Computed values

HSE06 hybrid DFT predicts that In-site Fe (Fe_In) in ordered In0.5Al0.5P in No. 115 (remark: less sure for a partly filled d or f shell; this method missed its lab check) has a (0/-1) defect level above the top of the valence band of 0.74 eV and a (0/-1) defect level below the bottom of the conduction band of 1.53 eV.
r²SCAN+rVV10//rev-vdW-DF2 predicts that the reaction Mo(PF3)6* → Mo(PF3)5* + PF3* on Si-terminated tetragonal MoSi2(112) precovered with 1.8 PF3 per nm² (1.65 nm² cell) (remark: the same calculation in rev-vdW-DF2 missed its lab check on clean surfaces' barriers; counts from the reactant's rearranged layer) has an apparent activation energy relative to the gas-phase reactant of 0.49 eV and a ΔEa,app (covered − clean), with gas-phase reference states of -0.34 eV.
rev-vdW-DF2 gives BH2I adsorbed on the Mo(111) surface (remark: this method missed its lab check; some starts fell apart, so it may be short-lived) an adsorption energy, with more negative values meaning stronger binding of -0.64 eV and a formation energy taking BH3(g), HI(g) and H2(g) as reference states of -1.35 eV.
GGA-PBEsol gives the band of the skeletal bend at CH bonded to two C and Hf (the lower in wavenumber of 2 such; 2 modes per cell) at the reacting site before the step O-Hf(C5H5)(OH)2* + H2O → O-Hf(OH)3* + CpH (earlier: HfCp(NMe2)3 binds at O-H and loses NMe2 as HNMe2, then H2O replaces the grafted group's NMe2 with OH, releasing HNMe2 (twice)) on alpha-cristobalite SiO2 (101) surface carrying 4.9 × 10¹⁴ single silanols/cm² (1.6 nm² cell) (remark: not checked against measurements; rough, from few k-points) an in-plane IR intensity per cell (x + y) of 11 km/mol.
r²SCAN on r²SCAN+rVV10 geometries predicts that intact adsorbed SiCl2 on amorphous HfO2 with 6.7 OH per nm² (coverage 0.84 per nm²) (remark: one small patch, and a learned potential made the glass; a bond of the surface opens) has an adsorbate-induced vacuum level shift relative to the adsorbate-free surface of 1.16 eV.
GGA-PBEsol predicts that antipolar o-HfO2 (Pbca) with 6.25% Ba cation substitution compensated by 3.12% vacancies on the O sublattice (clamped to the polar phase's (001) plane at +2% biaxial strain, in its own lowest orientation, one quasi-random Hf30Ba2O62 cell) (remark: not checked against measurements) has a smallest of the three pseudocubic lattice parameters of 4.937 Å, an intermediate pseudocubic lattice parameter of 5.117 Å and a long-axis lattice parameter of the pseudocubic cell of 5.379 Å.
r²SCAN+rVV10//rev-vdW-DF2 gives the surface reaction CH2ICH_ads → CH2CH_ads + I_ads on single-crystal W(110) (remark: the same calculation in rev-vdW-DF2 missed its lab check; the saddle is mainly another motion than the bond's breaking) an ETS − EIS, with the adsorbed reactant as initial state of 0.01 eV.
r²SCAN+rVV10 gives an Ag interstitial (Ag_i) in B1 PbS a r_min(Ag–S), charge state q = +1 of 2.60 Å.
PBEsol ΔSCF on r²SCAN+rVV10 geometries gives an O atom (bonded to H and C, and to In of the surface; donating an H bond to O) of intact adsorbed EtOH on pristine bixbyite-type In2O3(111) (coverage 0.56 per nm²) (remark: not checked against measurements) an O 1s CLS vs. O bonded to H and C in gas-phase ethanol of -0.78 eV.
PBE0-D3(BJ)/SMD//B3LYP-D4 predicts that Si–O bond cleavage in Si(OH)2F-OSi(OH)3 (a cluster model of SiO2) by HF2⁻ in aqueous solution (2 further explicit waters, etchant at 1 mol/L, associative path) (remark: this method missed its lab check; the change with temperature is unreliable) has a common logarithm of the transition-state theory (TST) rate per bond per second in 1 molar etchant at 80 °C of 5.7.
ωB97M-V/SMD//B3LYP-D4 predicts that the aqueous-phase scission of the Si-O linkage by H2PO4⁻ in the Si(CH3)2(OH)-OSiH3 cluster representing an organosilicate low-κ dielectric (3 further explicit waters, etchant at 1 mol/L, associative path) (remark: this method missed its lab check) has an electronic energy of the reactant complex relative to the isolated reactants of -45.4 kJ mol⁻¹, an Eel(TS1) − Eel(separated reactants) for Si–O bond formation with H transfer of 29.1 kJ mol⁻¹, an Eel(INT1, adduct) − Eel(separated reactants) of 26.5 kJ mol⁻¹, an electronic energy of TS2 (H transfer) relative to the separated reactants of 38.8 kJ mol⁻¹, an electronic energy ΔE of intermediate 2 (adduct) referenced to the free reactants of 7.4 kJ mol⁻¹ and an electronic energy of the third saddle point (Si-O breaking) relative to the separated-reactant limit of 38.0 kJ mol⁻¹.
r2SCAN meta-GGA gives an O vacancy with added H and F near the interface of amorphous HfO2 on amorphous SiO2 (0.3 Å into the amorphous HfO2 from interface 1) (remark: one site in one model; the glass itself may hold the carrier; the same calculation in HSE06 missed its lab check) a 0/-2 CTL referenced to the VBM of amorphous HfO2 of 3.95 eV.
ωB97M-V/C-PCM//B3LYP-D4 predicts that Si nitride Si-N scission by H3PO4 (SiF3-NHSi(OH)3 cluster, aqueous phase) (3 further explicit waters, etchant at 1 mol/L, associative path) (remark: this method missed its lab check; the change with temperature is unreliable; another path, with a much lower barrier, may be taken instead; ωB97M-V's Si-N barriers are far below those from measured etch rates) has a common logarithm of the transition-state theory (TST) rate per bond per second in 1 molar etchant at 80 °C of 4.9 and a common logarithm of the transition-state theory (TST) rate per bond per second in 1 molar etchant at 160 °C of 4.2.
HISS predicts that a regular Al–O bond near the Al2SiO5/GaN(0001) interface (1.1 Å into the amorphous Al2SiO5 from interface 2, the N face, (000-1), of GaN against Al2SiO5, total charge 0, reaction: Al-O + H2 → Al-H + H-O) (remark: one path at one site in one model; the bonds that change differ from those named; the products have a lower arrangement; not checked against measurements) has an energy of the reaction-path end point relative to the neutral site and H2 at infinite separation of 2.18 eV.
PBEsol ΔSCF on r²SCAN+rVV10 geometries predicts that a C atom (bonded to 2 C and N) of intact adsorbed aniline on bare zinc-blende ZnS(110) (coverage 0.82 per nm²) (remark: its lab check passed, but had no case like this) has a BE(C 1s) relative to E_vac of the surface prior to adsorption (single-line experimental calibration) of 291.34 eV.
LAK with a full core hole on r²SCAN geometries gives an O atom (neighbours Ga at 1.87 Å (which has 4 O), Ga at 1.88 Å (4 O), Ga at 2.07 Å (5 O)) in amorphous GaZnO_x (Ga/Zn = 1/1) (defect-free, quenched sample 4, 1 eV broadening, energy scale calibrated to ZnO's measured peak) (remark: not checked against measurements; a learned potential made the glass) a σ_abs at the only O K-edge peak of 1.66 Mb.